Q: What does optB88-vdW give for a neutral I vacancy (next to 1 In and 5 Tl) in Tl3In2I5 [C2/m] (30-atom cell)?
A: The computed largest Eg near the Fermi energy is 1.407 eV and the computed E_LUMO − E_HOMO is 0.000 eV.

Q: What does BLYP give for neutral Laᵢ in MgLaSb₂ [P4/nmm] (64 atoms/cell)?
A: The D(E) averaged from about 0.4 eV below to about 0.4 eV above EF is 0.476 states/eV per atom.

Task: estimate the PET-MAD-S 1.6 (machine-learned potential) result for V substituting for Nb (site 3 of 6) in Nb14WPt [Cmmm] (1 in 28).
Answer: substitution energy 0.20 eV

Task: estimate the vdW-DF2 result for Sr₂Au₃ZnGa₄ [P4̄m2].
Answer: D(E) averaged from about 0.4 eV below to about 0.4 eV above EF 0.464 states/eV per atom